We ran HSE06@PBE on HfZrGeSiO8 (space group I-4) (+1.6% biaxial strain in the (001) plane) and found that its theoretical energy band gap is 5.95 eV.
When 1T-Li2MnO2 (uniaxial [0001] strain of +1.5%, laterally clamped) is calculated with rigid-ion Morse (force field), the softest optical mode frequency at q = 0 (negative if unstable) is 204.2 1/cm.
We ran r2SCAN on monoclinic Au3Ag2Sn (space group C2/m) ((001) plane strained biaxially by -1.5%) and found that its DOS within ~0.2 eV of EF is 0.216 states/eV per atom, its strain-induced change in total energy is 5.157 meV/atom and its average in-plane normal stress (+ tensile, − compressive) is -3.167 GPa.
We ran PET-MAD-S 1.6 (machine-learned potential) on rhombohedral In7N4P3 (space group R3m) and found that its elastic stiffness constant C44 is 32.95 GPa.
We ran RPBE on orthorhombic PtTi2 (space group Immm) (remark: doubtful: it includes the strain energy of another functional's geometry) and found that its formation energy from the elements is -0.25 eV/atom.
We ran PBE+D3(BJ) on hexagonal ordered W0.5Mo0.5S2 (space group P-6m2) (biaxially strained by +4.5% in the (0001) plane, cell otherwise fixed) and found that its avg. NN distance rNN is 2.438 angstrom, its shortest Mo–neighbor distance in the first coordination shell is 2.435 angstrom and its longest Mo bond length in the first coordination shell is 2.435 angstrom.
When rhombohedral Li2NbBiO6 (space group R3) is calculated with PBEsol, the average electron effective mass is 0.63 m0.
We ran MACE-MPA-0 (machine-learned potential) on rhombohedral Sr2LaIrO6 (space group R-3) and found that its mean atomic volume is 15.2 A^3/atom.